Calculated properties

| Crystal | Space group | System | Method | Result |
|---|---|---|---|---|
| Co1 Cu5 Pt1 | No. 160 | +2.4% biaxial strain in (0001), no Poisson relaxation | PBEsol | magnetic moment 0.22 μB/atom |
| ordered Hf₀.₂₅Zr₀.₇₅S₁.₅Se₀.₅ | No. 166 | lattice parameters set to TiZr₃S₆Se₂ values | MACE-MPA-0+D3(BJ) (machine-learned potential) | elastic modulus C44 29.65 GPa; Poisson's ratio νH in the Hill approximation 0.283; longitudinal sound velocity vl (polycrystalline) 4.348 km s⁻¹; shear sound speed (polycrystalline) 2.393 km s⁻¹; Debye characteristic temperature from elastic data 281.7 K |
| Hg3 S4 Sn1 | No. 25 | - | PBEsol | CBM effective mass 0.35 m_e |
| ordered Sr₀.₂₅Ca₀.₇₅O | No. 221 | - | r²SCAN | bulk elastic modulus 110 GPa |